| formula | symmetry | system | theory | isotropic ¹⁴N hyperfine coupling a [MHz] | axial ¹⁴N hyperfine coupling b (A∥ = a + 2b) [MHz] | quadrupole coupling eQVzz/h of ¹⁴N [MHz] | net spin on the atom (in its Voronoi cell) [electrons] |
|---|---|---|---|---|---|---|---|
| GaN (gallium mononitride) | - | Mn_Ga-Sc_Ga pair, charge 0, spin 2, about Cs symmetry, nucleus: N with 3 Ga at 1.95 Å and 1 Mn at 2.04 Å, 2.04 Å from the atom with the most spin | DD-PBE0 on HSE06 geometries | 4.07 | 0.74 | -1.28 | 0.077 |
| AlN (aluminium nitride) | - | Li_Al-Ti_Al pair, charge 0, spin 1/2, about Cs symmetry, nucleus: N with 3 Al at 1.89 Å and 1 Li at 2.34 Å, with the most spin | DD-PBE0 on HSE06 geometries | 20.9 | 34.8 | 5.46 | 0.744 |
| h-BN | P63/mmc | B on N's site next to B on N's site, at the measured lattice, charge -1, spin 1/2, about Cs symmetry, nucleus: N with 3 B at 1.46 to 1.51 Å, 2.74 Å from the atom with the most spin, mean of 2 alike | DD-PBE0 on HSE06 geometries | 0.60 | 0.57 | -0.30 | 0.010 |